Simulation summary

When Ag3BiO4 (P-43n) is calculated with r2SCAN, the Ag 4d electron count per atom (filled states) is 9.5, the band center ε_4d − E_F of occupied Ag states is -3.85 eV, the Bi 6s electron count per atom (filled states) is 1.8, the band center ε_6s − E_F of occupied Bi states is -9.68 eV, the Bi 6p electron count per atom (filled states) is 1.4 and the band center ε_6p − E_F of occupied Bi states is -4.64 eV.

We ran r2SCAN on MgTeO3 (Pnma) and found that its Te 5s electron count per atom (filled states) is 1.3, its occupied Te 5s band center relative to the valence band maximum is -7.95 eV, its Te 5p electron count per atom (filled states) is 1.9, its occupied Te 5p band center relative to the valence band maximum is -3.94 eV, its O 2p electron count per atom (filled states) is 5.1 and its occupied O 2p band center relative to the valence band maximum is -2.35 eV.

When GaCuTiGe (P4/nmm) is calculated with r2SCAN, the Ti 3d electron count per atom (filled states) is 3.0, the band center ε_3d − E_F of occupied Ti states is -1.79 eV, the Cu 3d electron count per atom (filled states) is 9.7, the band center ε_3d − E_F of occupied Cu states is -3.57 eV, the Ga 4s electron count per atom (filled states) is 1.1 and the band center ε_4s − E_F of occupied Ga states is -6.25 eV.

When MnNi6Ge (P4/mmm) is calculated with r2SCAN, the Mn 3d electron count per atom (filled states) is 5.7, the band center ε_3d − E_F of occupied Mn states is -2.73 eV, the Ni 3d electron count per atom (filled states) is 8.8, the band center ε_3d − E_F of occupied Ni states is -2.19 eV, the Ge 4s electron count per atom (filled states) is 1.5 and the band center ε_4s − E_F of occupied Ge states is -9.91 eV.

We ran r2SCAN on Ru2Ba2Ge2N (C2/m) and found that its Ge 4p electron count per atom (filled states) is 3.1, its band center ε_4p − E_F of occupied Ge states is -2.65 eV, its N 2p electron count per atom (filled states) is 4.0 and its band center ε_2p − E_F of occupied N states is -5.14 eV.

When Rb2B2P2O9 (P-1) is calculated with r2SCAN, the O 2p electron count per atom (filled states) is 5.0 and the occupied O 2p band center relative to the valence band maximum is -2.98 eV.

We ran r2SCAN on ZnBa3Ge2O8 (P-3m1) and found that its Ba 5p electron count per atom (filled states) is 5.9, its occupied Ba 5p band center relative to the valence band maximum is -10.21 eV, its Zn 3d electron count per atom (filled states) is 10, its occupied Zn 3d band center relative to the valence band maximum is -4.13 eV, its Ge 4s electron count per atom (filled states) is 0.5 and its occupied Ge 4s band center relative to the valence band maximum is -6.30 eV.

We ran r2SCAN on Ir3LuB2 (P6/mmm) and found that its B 2p electron count per atom (filled states) is 2.5 and its band center ε_2p − E_F of occupied B states is -5.24 eV.

We ran r²SCAN+rVV10 on ThAgCsSe3 (Cmcm) and found that its Cs 5p electron count per atom (filled states) is 6.0, its occupied Cs 5p band center relative to the valence band maximum is -7.84 eV, its Ag 4d electron count per atom (filled states) is 9.8, its occupied Ag 4d band center relative to the valence band maximum is -3.50 eV, its Th 6d electron count per atom (filled states) is 2.3 and its Th 5f electron count per atom (filled states) is 0.7.

We ran r²SCAN+rVV10 on Re3Cs3S4I4 (Fm-3m) and found that its I 5p electron count per atom (filled states) is 5.5 and its occupied I 5p band center relative to the valence band maximum is -1.12 eV.

We ran r2SCAN on Na2In (C2221) and found that its In 5s electron count per atom (filled states) is 1.4, its band center ε_5s − E_F of occupied In states is -4.93 eV, its In 5p electron count per atom (filled states) is 2.6 and its band center ε_5p − E_F of occupied In states is -1.57 eV.

We ran r2SCAN on Ag12Te6Se (R-3) and found that its Ag 4d electron count per atom (filled states) is 9.9, its band center ε_4d − E_F of occupied Ag states is -4.23 eV, its Te 5s electron count per atom (filled states) is 1.9, its band center ε_5s − E_F of occupied Te states is -11.30 eV, its Te 5p electron count per atom (filled states) is 4.6 and its band center ε_5p − E_F of occupied Te states is -2.73 eV.